DFT results

compound	case	functional	remark	lowest bound-state energy found, referenced to the separated reactants [eV]	reaction energy from the strongest-bound state located to the separated products [eV]
amorphous HfOF2 (a-HfOF2)	ligand transfer F* + SiHCl(CH3)2 → Cl* + SiHF(CH3)2, which hands Cl to a top Hf atom (originally bonded to 6 F), 1.39 nm² surface cell	RPBE//r²SCAN+rVV10	not checked against measurements; one site of one small amorphous model	-0.21	0.18